[r²SCAN] Ca2MgS3 (P-3m1) (remark: without LO-TO splitting): ω_max(Γ) = 348 cm^-1
[PBEsol] Zr₃TiN₂ (Amm2): lowest ω_opt(Γ) (< 0 if imaginary) = 60.55 cm^-1, EPC constant λ = 0.380, electronic MFP λ_e (T = 300 K) = 5.555 nm